When the (100) surface of BaIrNiSi2 (I-4m2) (8.0 Å film) is calculated with LDA, the density of states within about 0.2 eV of the Fermi level is 0.525 states/eV per atom.
We ran SevenNet-l3i5 (machine-learned potential) on a neutral P vacancy (site 1 of 4) in monoclinic In2GaBP4 (Pm, No. 6) (32-atom supercell, referenced to the pure elements) and found that its formation energy is -0.56 eV.
We ran optB88-vdW on Bi replacing Hf (site 1 of 2) in trigonal Hf4TaSe10 (P-3m1, No. 164) (doped with 25% bismuth) and found that its density of states within about 0.4 eV of the Fermi level is 0.327 states/eV per atom.
When monoclinic Ba2Sr2PbGeS8 (Pm, No. 6) is calculated with PET-OMat-S (machine-learned potential), the formation energy is -1.32 eV/atom.
We ran PBEsol on the (110) surface of tetragonal Sc4RhGa3 (P4/mmm, No. 123) (7.0 Å thick layer) and found that its surface energy is 1.45 J/m2.
We ran HSE03 on the (100) surface of monoclinic Zr3FeCu (C2/m, No. 12) (7.8 Å thick layer) and found that its density of states within about 0.2 eV of the Fermi level is 0.835 states/eV per atom.
When Zn replacing Si in rhombohedral TaNiSi (R-3m, No. 166) (1 in every 8 substituted) is calculated with r2SCAN, the substitution energy is 1.03 eV.
When the (10-10) surface of hexagonal Mg2FeGa3 (P6_3/mmc, No. 194) (4.5 Å thick layer) is calculated with HSE06 (remark: doubtful: it includes the strain energy of another functional's geometry), the surface energy is 0.68 J/m2.
When a neutral Si antisite on the Mn site in tetragonal LaYMn4Si4 (P4/mmm, No. 123) (30-atom supercell, referenced to the pure elements) is calculated with r2SCAN+rVV10 (remark: doubtful: it includes the strain energy of another functional's geometry), the formation energy is 0.58 eV.
When In replacing Cd in monoclinic Rb2CdSbH (P2_1/m, No. 11) (1 in every 6 substituted) is calculated with HSE06, the lattice constant a is 7.534 Å, the lattice constant b is 4.755 Å, the lattice constant c is 10.69 Å, the mean distance from the doped site to its nearest neighbour is 1.880 Å and the change in volume per atom is 1.719 %.
When Cu substituting for Ti in Ti2Ag (I4/mmm) (1 in 18) is calculated with r2SCAN+rVV10, the density of states within about 0.4 eV of the Fermi level is 0.720 states/eV per atom.
We ran GW (G0W0 from HSE06) on GaIn2N3 (Cc) and found that its calculated band gap is 1.15 eV.
When monoclinic Mg4Pt2AgPd5 (C2/m, No. 12) is calculated with MACE-MPA-0 (machine-learned potential), the formation energy is -0.56 eV/atom.
When Al replacing As (site 2 of 2) in hexagonal Cs2Mo3As3 (P-6m2, No. 187) (1 in every 12 substituted) is calculated with OFR2, the density of states within about 0.4 eV of the Fermi level is 0.562 states/eV per atom.
We ran AM05 on a neutral Sc antisite on the La site (site 2 of 2) in orthorhombic La3ScO6 (Amm2, No. 38) (30-atom supercell, referenced to the pure elements) (remark: doubtful: it includes the strain energy of another functional's geometry) and found that its formation energy is 0.78 eV.
When the (010) surface of orthorhombic ZrIr6Al5 (Cmmm, No. 65) (18.8 Å thick layer) is calculated with SCAN+rVV10 (remark: doubtful: it includes the strain energy of another functional's geometry), the surface energy is 2.90 J/m2.